Simulation summary

Fe3In (space group Pm-3m, No. 221), on the lattice of Pt3In / GGA-PBEsol / density of states within about 0.2 eV of the Fermi level 0.851 states/eV per atom / mean Fermi velocity 2.516 10⁵ m/s / spin polarisation near the Fermi level -46.20 % / largest spin moment on one atom 2.566 μB
FeCr2Se4 (space group Fd-3m, No. 227) / GGA-PBEsol / volume 19.3 Å³/atom
ScGaAl2N4 (space group P-42m), +1.5% shear strain between [001] and [100] / LDA / energy relative to the unstrained cell 0.892 meV/atom / shear stress 1.680 GPa
MnFeNi6 (space group P4/mmm, No. 123), +2.4% biaxial strain in the (110) plane, other dimensions held / GGA-PBE / net magnetic moment 1.28 μB/atom
Ge2SSe (space group Pmn21), +2.4% biaxial strain in the (010) plane / rev-vdW-DF2 / volume 23.0 Å³/atom
Ag2ClBr (space group R-3m, No. 166), -1.5% biaxial strain in the (0001) plane / GGA-PBE / lattice constant a 3.993 Å / lattice constant c 20.19 Å / density 5.914 g/cm³ / mean distance to the nearest neighbour 2.837 Å / shortest distance from Cl to its first shell of neighbours 2.820 Å / longest distance from Cl to its first shell of neighbours 2.820 Å
PbBi2S2Te2 (space group R-3m) / LDA / shear modulus (Hill average) 27.38 GPa / Young's modulus (Hill average) 68.98 GPa / elastic constant C11 95.19 GPa / elastic constant C12 26.46 GPa / elastic constant C13 34.04 GPa / elastic constant C33 58.97 GPa
Fe9Ga2Si (space group I4/mmm, No. 139) / GGA-PBE / density 7.867 g/cm³ / mean distance to the nearest neighbour 2.472 Å / lattice constant a 3.978 Å / lattice constant c 17.88 Å / mean distance from the Si site to its 8 nearest neighbours 2.437 Å